## non-crystalline InGaZnO₄, O atom (bonded to 2 In and 2 Zn; 3.26 Å from the defect) at an O vacancy holding two H (charge +2; as one H on metal and a hydroxyl; the missing O was bonded to 2 In, 1 Ga and 1 Zn; nearest metals Ga at 2.0 Å, In at 2.2 Å, Zn at 2.5 Å, In at 2.5 Å and Zn at 3.2 Å)
HSE06 on r2SCAN geometries results
remark: such values missed their lab check; a learned potential made the glass
quadrupole coupling C_Q of ¹⁷O: 2.47 MHz